Calculated properties

Formula; Symmetry; Case; measured; Functional; Remark; Result
akdalaite (Al5HO8); -; -; -; r2SCAN+rVV10; -; "computed widest band gap in the vicinity of the Fermi level 5.883 eV; computed ε(lowest unoccupied) − ε(highest occupied) 5.883 eV"
fluorite CdF2; #225; -; a = 5.389 Å (fluorite), density = 6.382 g/cm³ (293 K); DFT-PBE; -; "cell parameter a 5.482 Å; volumetric mass density 6.066 g/cc; mean nearest-neighbor separation 2.374 Å; shortest interatomic distance 2.374 Å"
O4WZr; #7; -; -; optB88-vdW; doubtful: it includes the strain energy of another functional's geometry; ΔE_mix vs. P21/c ZrO2 and P21/c WO2 55.32 meV atom⁻¹
F2HNa; #140; Na-site Ca, substituted fraction x = 1/8; -; DFT-PBEsol; -; ΔE_sub 0.60 eV